- Hf(OiPr)4 adsorbed on W(110), with half a layer of O in threefold hollows (2×1), coverage 0.59 per nm², intact: r2SCAN+rVV10 net Bader charge on the adsorbate 0.13 e, work function change on adsorption -0.91 eV
- MoF6 adsorbed on bare Co(0001), coverage 1.19 per nm², intact: r2SCAN+rVV10 (remark: at best metastable, as a reacted form is lower in r2SCAN+rVV10) net Bader charge on the adsorbate -1.01 e, work function change on adsorption 0.87 eV, magnitude of the adsorbate's Hirshfeld spin moment 1.14 μB